Simulation summary

Calculations on the reaction O-H* + GeCl4 + NMe3 → O-GeCl3* + NMe3·HCl (first ligand exchange) on OH-terminated α-cristobalite SiO2(101) with 4.9 OH nm⁻² as single silanols (lateral cell size 1.63 nm²) with r2SCAN+rVV10 yield a highest occupied level of the slab (before the step, relative to vacuum) of -8.31 eV, a lowest unoccupied level of the slab (before the step, relative to vacuum) of -1.60 eV, a highest occupied level of the slab (after the step, with any gaseous product gone, relative to vacuum) of -8.02 eV and a lowest unoccupied level of the slab (after the step, with any gaseous product gone, relative to vacuum) of -3.04 eV.